[HISS] β-Si₃N₄, defect pair of an interstitial H atom and a C dopant on a Si site (Hᵢ–C_Si), M_tot = 1 μ_B at q = 0, M_tot = 0 μ_B at q = -1, metastable state at q = -1 (remark: one charge is never the lowest (negative U); it has rearranged away from the named sites; this method missed its lab check): (0/-) thermodynamic transition level above the valence band edge = 4.76 eV, (0/-) thermodynamic transition level below the conduction band edge = 1.86 eV